Computed values

According to DFT (PBEsol), the (100) surface of BaSr2CaSb2O [I4mm] (t_film = 7.4 Å) has a work function φ of 3.05 eV.
According to r2SCAN meta-GGA, a cerium substitutional on tantalum in B-Ta2O5 [C2/c] (on 1 of 12 sublattice sites) has an energy of substitution of 2.16 eV.
At the DFT (PBEsol) level, the (010) surface of Sc2CuGa2 [C2/m] (t_film = 6.2 Å) shows a density of states within about 0.2 eV of the Fermi energy of 1.102 states/eV per atom.
According to DFT (PBEsol), C substituting for P (site 6 of 7) in Ga4Al4P7As [Cm] (1 in 21) has a calculated largest Eg near the Fermi energy of 1.329 eV and a calculated energy of the lowest unoccupied state relative to the highest occupied state of 0.000 eV.
At the DFT (PBEsol) level, LiYPo2 [R-3m] shows a lowest q = 0 optical phonon frequency ν_opt (minus sign if imaginary) of 68.99 1/cm.
At the MS0 level, ordered NiTe0.5Se1.5 [C2/m] shows a density of states within about 0.4 eV of the Fermi energy of 0.450 states/eV per atom.
According to r2SCAN meta-GGA, the (001) surface of V5Ru2 [C2/m] (t_film = 13.1 Å) has a calculated E_gap of 0.00 eV.
According to r2SCAN+SOC, SrZnGa2Sn [Imm2] has a ΔHf of -0.40 eV per atom.
According to MACE-MPA-0 (machine-learned potential), IrRhZnAl [P-43m] has a V/N of 13.7 Å^3/atom.
According to HSE06 hybrid DFT, neutral interstitial gallium in InGa2As3 [P1] (vs. pure elements, 36 atoms/cell) (remark: doubtful: it includes the strain energy of another functional's geometry) has an E_f of 3.39 eV.
At the rVV10 level, K2BaTa3O9 [P-3m1] shows a density of states within about 0.4 eV of the Fermi energy of 0.148 states/eV per atom.
At the r2SCAN meta-GGA level, an antimony substitutional on tantalum (site 1 of 3) in 4Ha-TaSe2 (on 1 of 12 sublattice sites) (remark: doubtful: it includes the strain energy of another functional's geometry) shows an energy of substitution of 3.73 eV.
According to optPBE-vdW, a calcium substitutional on strontium in BaSr2Sc2O6 [I4/mmm] (on 1 of 6 sublattice sites) (remark: doubtful: it includes the strain energy of another functional's geometry) has an energy of substitution of 0.22 eV.
According to DFT-LDA, a nitrogen substitutional on carbon (site 3 of 4) in Si2C [Cm] (with 12.5% nitrogen) has a density of states within about 0.4 eV of the Fermi energy of 0.137 states/eV per atom.
According to r2SCAN meta-GGA, Sc8Fe3RuPd4 [I4/mmm] has a ΔHf of -0.55 eV per atom.
At the DFT (PBEsol) level, the (11-20) surface of SrHOBr [P63mc] (4.1 Å film) shows a valence band maximum below the vacuum level of 6.19 eV.